[PBEsol+DMFT] W2VO6 (space group #136): calculated band gap = 0.7 eV
[PET-MAD-S 1.6+D3(BJ) (machine-learned potential)] C14H8N2 (space group #4), at a pressure of 3 GPa: lowest optical phonon at the zone centre (negative if imaginary) = 27.43 cm⁻¹
[DFT-r2SCAN] Sc3CoGa3Ge2 (space group #189): density of states within about 0.2 eV of the Fermi level = 0.284 states/eV per atom, shear modulus (Hill average) = 76.34 GPa, Young's modulus (Hill average) = 184.9 GPa, elastic constant C11 = 189.2 GPa, elastic constant C12 = 58.83 GPa, elastic constant C13 = 64.58 GPa
[DFT-r2SCAN] Nb6MoMn (space group Pmmm): density = 8.794 g/cm³, mean distance to the nearest neighbour = 2.757 Å